First-principles data

Compound & Space group & System & Theory & Remark & Result \\
\hline
C & Fd-3m & Hf on C's site, neutral & r²SCAN + T-matrix & not checked against measurements & resonant phonon-scattering frequency 3.4 THz \\
hexagonal TaB$_{2}$ & P6/mmm & Cu$_{i}$ & r²SCAN & not checked against measurements; the ideal crystal is unstable in this method; it pushes an atom of B off its site & solution energy (against bulk Cu) 5.84 eV \\
Al-terminated NiAl(100) with one Al atom in the surface plane replaced by Si & - & - & r²SCAN+rVV10 on rescaled rev-vdW-DF2 geometries & the same calculation in rev-vdW-DF2 missed its lab check on pure metals & segregation energy (from the like site 5.7 Å deep, negative if this site is favored) -0.01 eV \\
Tl-doped Ge (Fd-3m, 6.8×10²⁰ cm⁻³, 1.56 at.% substitutional Tl) & - & regularly spaced neutral dopants, constrained to the pristine r2SCAN cell, no SO coupling, CBM assigned to the L point & HSE06 on r²SCAN geometries & not checked against measurements & number of free holes per dopant 1 \\
AlN & P63mc & ordered alloy with Sc on 1 of 4 Al sites, wurtzite structure, neutral Al3ScN4 cell of symmetry P3m1, Sc fills whole (0001) planes, in tension along [0001], other stresses relaxed & r²SCAN & - & volume change (at 1% tensile strain) 0.5 %; volume change (at 2.5% tensile strain) 1.3 %; volume change (at 5% tensile strain) 2.8 %; volume change (at 7.5% tensile strain) 4.5 %; volume change (at 10% tensile strain) 6.3 %; volume change (at 12.5% tensile strain) 8.3 % \\
O vacancy with added H and F near the interface of amorphous Al2O3 on bixbyite In2O3(001) & - & in bixbyite In$_{2}$O$_{3}$, 0.0 Å from interface 1 & HISS & one site in one model; shallow levels aren't counted & stable charge across the gap of bixbyite In2O3 2 e \\
trigonal Ti$_{3}$O & P312 & geometry optimized at the r²SCAN level & PBEsol + Boltzmann transport with a constant mean free path & the same calculation in r2SCAN missed its lab check; a component's sign depends on the scattering that is assumed & ordinary weak-field Hall coefficient at 295 K (negative if electron-like) (field along a) -6.74 ×10⁻¹⁰ m³/C; ordinary weak-field Hall coefficient at 295 K (negative if electron-like) (field along c) 1.81 ×10⁻¹⁰ m³/C; ordinary weak-field Hall coefficient at 295 K (negative if electron-like) (averaged over directions) -3.89 ×10⁻¹⁰ m³/C \\
amorphous oxide of In and Zn in the atomic ratio 1:2 & - & Zn atom (bonded to 4 O at 1.91 to 2.05 Å), melt-quench model no. 2, without defects & r²SCAN & such values missed their lab check; a learned potential made the glass & quadrupole coupling C_Q of ⁶⁷Zn 39.7 MHz; field-gradient asymmetry η 0.19 \\
free-standing (101) slab of polar orthorhombic (Pca21) HfO$_{2}$ with 8 cation layers & - & polar c axis, 3 NH substituting for O per face in a 36 Å² surface cell & r²SCAN on r²SCAN+rVV10 geometries & not checked against measurements; includes the effect of the field from its faces' net charge; it may have no barrier to the lower form; only metastable & excess energy per surface area (mean of both faces, relative to the crystal and free NH3 and H2O at 0 K) 3.337 J/m²; energy relative to the bulk monoclinic (P21/c) phase and free NH3 and H2O at 0 K 1009.1 meV per cation; energy change from the bare film (per O replaced by NH, taking up NH3 and giving off H2O, negative if favorable) 0.938 eV \\
amorphous multicomponent oxide with In, Ga and Zn cations in a mole ratio of 4:1:1 & - & O atom (bonded to 3 In and 1 Zn; 2.53 Å from the defect) at an O vacancy (charge +2; the missing O was bonded to 3 In and 1 Zn; nearest metals Zn at 2.1 Å, In at 2.4 Å, In at 2.7 Å, In at 2.8 Å and Ga at 3.2 Å) & r²SCAN & not checked against measurements; a learned potential made the glass; includes a lasting rearrangement of the glass; without the cell's charged background, about 0.2 eV higher per unit of positive charge; with the core hole its sign may differ & initial-state O 1s binding-energy shift (relative to its element's mean in the defect-free film) 0.35 eV; initial-state O 1s binding-energy shift (relative to the same atom without the defect) 0.47 eV \\
homogeneous gas reaction PtCl2(CO)2 + H → PtCl(CO)2 + HCl (abstraction by H) & - & - & PW6B95-D3(BJ)//ωB97X-D3(BJ) & the same calculation in ωB97M-V missed its lab check on transition metals' reaction enthalpies; strong spin-orbit coupling is left out & reaction enthalpy at 298 K -109.7 kJ/mol \\
InGaZnO$_{4}$ (amorphous, low density, 5.24 g/cm³) & - & 9 non-hydroxyl O atoms (those within 4 Å of the defect) at interstitial H (charge -1; as a hydroxyl; nearest metals Ga at 2.5 Å, In at 2.8 Å, Zn at 3.1 Å, Ga at 3.2 Å and Zn at 5.4 Å) & r²SCAN & not checked against measurements; a learned potential made the glass; it may ionize in a larger cell; metals trap two of the electrons, and in HSE06 such forms are almost never as stable as charge +1; includes a lasting rearrangement of the glass; without the cell's charged background, about 0.2 eV higher per unit of positive charge & mean initial-state O 1s binding-energy shift (relative to the same atoms without the defect) -0.12 eV \\
cubic rocksalt (B1) AlN with boron and lutetium substituting 8.33% and 8.33% of the cations, respectively & - & relaxed lattice parameters and positions (zero stress), one Al$_{40}$B$_{4}$Lu$_{4}$N$_{48}$ SQS, no configurational averaging & r²SCAN & not checked against measurements & lattice constant a 4.134 Å \\
amorphous In-Zn oxide (In:Zn = 5:1) & - & O atom (bonded to 2 In and 2 Zn at 1.95 to 2.30 Å), defect-free, quenched sample 1 & HSE06 on r²SCAN geometries & such values missed their lab check; a learned potential made the glass & quadrupole coupling C_Q of ¹⁷O 1.34 MHz \\
Ru$_{30}$Al$_{45}$O$_{25}$ in amorphous form & - & rapidly cooled from the melt, vibrations excluded & LDA + Kubo-Greenwood on PBEsol geometries & the same calculation in r2SCAN missed its lab check on glasses; the true value may be far higher, owing to localization; its elements have begun to separate, so it may depend on the cell's size; a learned potential made the glass & residual resistivity 403 μΩ cm \\
amorphous In-Ga-Zn oxide (In:Ga:Zn = 2:1:2) & - & Ga atom (bonded to 4 O; to 5 O without the defect; 3.04 Å from the defect) at interstitial H (charge -1; as a hydroxyl; nearest metals Zn at 2.5 Å, In at 2.7 Å, Ga at 2.7 Å, Ga at 2.9 Å and Ga at 3.0 Å) & HSE06 on r²SCAN geometries & such values missed their lab check; a learned potential made the glass; it may ionize in a larger cell; metals trap two of the electrons, and in HSE06 such forms are almost never as stable as charge +1; includes a lasting rearrangement of the glass & quadrupole coupling C_Q of ⁷¹Ga 32.2 MHz \\